First-principles data

crystal	symmetry	system	theory	remark	cleavage energy [meV/Å²]	scalar surface stress ½ Tr f (positive if tensile) [N/m]
SmBr3	Cmcm	(010) surface, ending in Br over 2 Br	r2SCAN+rVV10	4f levels left out	16.2	0.1
triclinic Au₂SnF₈(011̄) surface	P1̄	outermost layer F, subsurface F and F	r2SCAN+rVV10	-	23.8	0.1
CaCoSi	P4/nmm	(001) surface, ending in Ca over Si	r2SCAN+rVV10	-	67.1	0.6
triclinic C₄H₂₀MnN₄O₁₈V₆(010) surface	P1̄	outermost layer O, subsurface H and OH₂	r2SCAN+U+rVV10	-	48.3	0.3
orthorhombic SiNF(010) surface	Pmn2₁	outermost layer F, subsurface Si	r2SCAN+rVV10	-	28.5	0.4
rhombohedral lead sesquioxide(0001) surface	R3̄	outermost layer Pb, subsurface 3 O	DFT-r2SCAN	-	7.7	0.4
PtSe2	R-3m	(0001) surface, ending in Se over Pt, Se and Se	r2SCAN+rVV10	-	22.6	0.1
orthorhombic GeS	Pnma	(100) surface, ending in Ge over S	r2SCAN+rVV10	-	31.6	0.0
monoclinic MnCr₂Se₆(201̄) surface	C2/m	outermost layer 3 Se, subsurface MnCr₂	r2SCAN+rVV10	-	30.8	0.7
ilmenite-type TiSnO₃(0001) surface	-	outermost layer Sn, subsurface 3 O	r2SCAN+rVV10	-	16.9	0.1
monoclinic Pb₂CdO₂Cl₂(001) surface	C2/m	outermost layer Cl, subsurface Pb	r2SCAN+rVV10	-	23.8	0.1
CoTe2	P-3m1	(0001) surface, ending in Te over Co	r2SCAN+rVV10	-	43.3	1.2